Simulation summary

crystal & symmetry & system & method & remark & result \\
\hline
rhombohedral lanthanum cobalt manganite & - & (11-20) face, 10.9 Å film & r²SCAN & - & net spin moment 0.60 μB per atom \\
sodium lithium beryllium phosphide (NaLiBe2P2) & P-3m1, trigonal & - & r²SCAN & - & CBM effective mass 0.43 m0 \\
Ti2Ir2Co2ZnGa & P-4m2, tetragonal & manganese substituting for titanium (site 2 of 2), 1 in 8 & r²SCAN+rVV10 & - & D(E) averaged from about 0.4 eV below to about 0.4 eV above EF 0.355 states/eV per atom; degree of spin polarisation around EF 38.34 %; total magnetic moment per cell 7.93 μB; maximum spin magnetic moment on a single atom 3.373 μB \\
ordered Hf0.5Ti1.5Cu & P4mm, tetragonal & (110) face, 4.2 Å film & r²SCAN+SOC & - & D(E) averaged from about 0.2 eV below to about 0.2 eV above EF 1.586 states/eV per atom \\
cobalt aluminum boride (Co3Al2B2) & Cmmm, orthorhombic & (100) face, 5.8 Å film & vdW-DF-C09 & - & maximum spin magnetic moment on a single atom 1.073 μB \\
ordered Hf0.5Zr0.5S2 & C2/m, monoclinic & two-dimensional structure, 1 layer & r²SCAN+D3(BJ) & - & E_vac − E_CBM 5.20 eV \\
intermetallic TaNbMoMn & P4mm, tetragonal & - & HSE & - & calculated VBM–CBM gap 0.00 eV \\
strontium copper germanide (SrCuGe) & P2_13, cubic & (001) face, 9.7 Å film & PET-MAD-S 1.6 (machine-learned potential) & - & surface energy γ 0.87 J/m^2 \\
Sc4CuC2Sb & P-6m2, hexagonal & tin substituting for antimony, 1 in 4 & r²SCAN+rVV10 & doubtful: the cells may differ in a second way, such as a distortion that only some of them made, so their differences needn't come from the stated change & energy of substitution 0.19 eV \\
delafossite YCuO2 & R-3m, rhombohedral & mercury substituting for copper, 1 in 7 & HSE & - & energy of substitution 2.12 eV \\
Na2LaSbTe3S & Pm, monoclinic & - & HSE & doubtful: the cell and its end members may not have kept one structure & alloy formation enthalpy from the P2/m parent compounds Na2LaSbTe4 and Na2LaSbS4 -6.803 meV atom⁻¹ \\
calcium indium iridium germanide (CaIn2Ir4Ge4) & I-42m, tetragonal & (001) face, 13.1 Å film & r²SCAN+D3(BJ) & - & electron work function 5.01 eV \\
Nb2TiVS5O3 & Cm & - & optB86b-vdW+U & doubtful: it includes the strain energy of another functional's geometry & alloy formation enthalpy from the Cmmm parent compounds Nb2TiVO8 and Nb2TiVS8 31.04 meV atom⁻¹ \\
zirconium rhodium platinum silicide (Zr2RhPt3Si4) & P-4m2, tetragonal & neutral silicon monovacancy (site 1 of 3), 40-atom cell, from the pure elements & MS-B86bl & doubtful: it includes the strain energy of another functional's geometry & defect formation energy 2.01 eV \\
ilmenite-type CuVO3 & R-3 & Ta substituting for Cu, 1 in 8 & TASK & - & calculated energy of the lowest unoccupied state relative to the highest occupied state 0.000 eV \\
intermetallic La5In3 & I4/mcm, tetragonal & (101) face, 8.3 Å film & r²SCAN & - & surface energy γ 0.84 J/m^2 \\
intermetallic SrPd2GaSn & P4/nmm, tetragonal & - & vdW-DF3-opt1 & - & D(E) averaged from about 0.2 eV below to about 0.2 eV above EF 0.578 states/eV per atom \\
calcium nickel arsenide (Ca6NiAs2) & P-62m, hexagonal & - & optB88-vdW & - & D(E) averaged from about 0.4 eV below to about 0.4 eV above EF 0.544 states/eV per atom \\
ScPd6Bi & P4/mmm & - & SOGGA & - & volume per atom 15.8 Å^3/atom \\
intermetallic TiMo6Al & C2/m, monoclinic & neutral molybdenum monovacancy (next to 1 Al, 10 Mo and 3 Ti), 24-atom cell & TM & - & D(E) averaged from about 0.4 eV below to about 0.4 eV above EF 0.859 states/eV per atom \\
cadmium tin sulfide (Cd4SnS5) & I4/mmm, tetragonal & neutral cadmium monovacancy (site 2 of 2), 50-atom cell & r²SCAN+D3(BJ)-ATM & - & D(E) averaged from about 0.4 eV below to about 0.4 eV above EF 0.110 states/eV per atom \\
Ti7Fe4Co2 & C2/m & - & r²SCAN & doubtful & D(E) averaged from about 0.4 eV below to about 0.4 eV above EF 0.909 states/eV per atom; degree of spin polarisation around EF 1.22 %; maximum spin magnetic moment on a single atom 2.346 μB \\
intermetallic AgCu & P4/mmm, tetragonal & (110) face, 6.1 Å film & GGA-PBEsol & - & surface energy γ 1.36 J/m^2 \\
InAl2PSb2 & Imm2, orthorhombic & - & GGA-PBEsol & - & volume per atom 27.6 Å^3/atom \\